Calculated properties

1. Si4VW (C2/m), (110) surface, 5.9 Å film: r2SCAN surface formation energy 2.35 J/m2